LDA gives an isolated sheet of GaSbSe$_2$Te (biaxial strain ε$_∥$ = +4.5%) (remark: doubtful) an electron affinity of 5.59 eV. HSE06 predicts that a sheet of GeSb2Te4 has an electron affinity of 3.98 eV. PBEsol predicts that a sheet of Zn2PI (remark: doubtful) has an electron affinity of 3.33 eV. LDA gives an isolated sheet of ordered SnS$_{1.25}$Se$_{0.75}$ (-0.5% in-plane uniaxial strain perpendicular to the shortest lattice vector) (remark: doubtful) an electron affinity of 5.36 eV. r2SCAN predicts that an isolated sheet of ordered Sn$_{0.5}$Ge$_{0.5}$Se (uniaxial strain of +2% parallel to the shortest primitive vector) (remark: doubtful: it relaxed to a cell whose proportions differ from the given one's by over 8%) has an electron affinity of 3.59 eV. LDA predicts that an isolated sheet of ordered GaSe$_{0.5}$S$_{0.5}$ (remark: doubtful) has an electron affinity of 3.82 eV. PBEsol gives an isolated sheet of ordered Hf$_{0.75}$Ti$_{0.25}$S$_2$ an electron affinity of 5.58 eV. PBEsol predicts that a sheet of SnO (-0.8% biaxial strain in its plane) has an electron affinity of 3.05 eV. PBE predicts that an isolated sheet of ordered AlSe$_{0.5}$S$_{0.5}$ (biaxial strain ε$_∥$ = -1%) has an electron affinity of 3.93 eV. PBE predicts that an isolated sheet of HfS$_2$ (hafnium(IV) sulfide) has an electron affinity of 5.11 eV. RPBE gives an isolated sheet of PbSnS$_2$ (biaxial strain ε$_∥$ = -0.75%) (remark: doubtful) an electron affinity of 3.29 eV. revPBE predicts that an isolated sheet of PbI$_2$ (plumbous iodide) has an electron affinity of 3.64 eV. HSE06@PBE predicts that a sheet of MoO2Br2 (+0.5% biaxial strain in its plane) has an electron affinity of 4.98 eV. PBE0@PBE predicts that an isolated sheet of Sn$_2$ZrPtS$_4$Se$_4$ (uniaxially strained in-plane by +3%, normal to a shortest lattice vector, remaining dimensions unchanged) has an electron affinity of 5.15 eV. HSEsol gives a sheet of Bi2Se3 an electron affinity of 5.15 eV. rSCAN gives an isolated sheet of HfNI (hafnium nitride iodide) an electron affinity of 4.00 eV.